Calculated properties

r2SCAN+rVV10//rev-vdW-DF2 run on the reaction HCOOH* → COOH* + H* on Ru(0001) precovered with 9.8 O per nm², 1.02 nm² cell (remark: the same calculation in rev-vdW-DF2 missed its lab check on clean surfaces' barriers; the barrier may be too high, as the path starts above the reactants' lowest state) finished: activation barrier from the adsorbed reactant = 1.07 eV, reverse activation barrier from the separately adsorbed products = 0.89 eV, energy of the transition state less that on the clean surface, both relative to the gas = 0.82 eV